Computed values

Ti4BC in Imma / AM05 / theoretical electronic band gap 0.00 eV
MoCo<sub>2</sub>PtSi<sub>5</sub> in Cm / HSE06 (remark: doubtful) / theoretical electronic band gap 0.40 eV
Sn<sub>3</sub>SeTe<sub>2</sub> in I4/mmm, under an applied pressure of 3 GPa / BEEF-vdW / theoretical electronic band gap 0.00 eV
FeCo2Ni in I-4m2 / HSE12 / theoretical electronic band gap 0.00 eV
Ba<sub>3</sub>Sr<sub>2</sub>Nb<sub>4</sub>O<sub>15</sub> in P3m1 / DD-PBE0 / theoretical electronic band gap 4.49 eV
Zn<sub>8</sub>AlGa in C2/m, -1.5% biaxial strain in (001), no Poisson relaxation / HSE06 (remark: doubtful: it relaxed to a cell whose proportions differ from the given one's by over 8%) / theoretical electronic band gap 0.00 eV
Ga<sub>2</sub>Al<sub>4</sub>P<sub>5</sub>As in P3m1 / r²SCAN / theoretical electronic band gap 1.66 eV
WCo3Ni4 in I4/mmm / PBEsol / theoretical electronic band gap 0.00 eV
Ga1 Na1 Te2 in No. 166, same cell size and shape as NaScTe$_2$ / PBEsol / theoretical electronic band gap 0.00 eV
Pb<sub>3</sub>Ge<sub>5</sub>Se<sub>2</sub>Te<sub>6</sub> in Cm, under uniaxial strain of +0.5% in the [100] direction / LAK / theoretical electronic band gap 0.64 eV
L10 CoPt in P4/mmm, +2.25% shear strain between [100] and [001] / HSE06 (remark: doubtful: it relaxed to a cell whose proportions differ from the given one's by over 8%) / theoretical electronic band gap 0.00 eV; vs experiment: unstrained CoPt (phase not stated): band gap 0 eV (metallic, no gap)
FeSi<sub>2</sub> in Cmce, -3% equibiaxial strain in (010) / HSE06 / theoretical electronic band gap 1.71 eV; vs experiment: unstrained FeSi2 (β, Cmce): band gap 0.85 eV (direct, approximate)
FrMnSb in P4/nmm / PBEsol+SOC / theoretical electronic band gap 0.50 eV
C<sub>4</sub>HN<sub>5</sub> in P2<sub>1</sub>/c / r²SCAN+D3(BJ)-ATM / theoretical electronic band gap 4.25 eV
Pd<sub>6</sub>CoAl<sub>2</sub> in Fmmm, +2% equibiaxial strain in (001) / vdW-DF-C09 / theoretical electronic band gap 0.00 eV
TaW5Mo4 in P4/mmm, +1.5% biaxial strain in the (001) plane / PBEsol / theoretical electronic band gap 0.00 eV